Computed values

* cubic PbPdHf (space group No. 216): PBEsol (remark: doubtful) static dielectric constant 26.1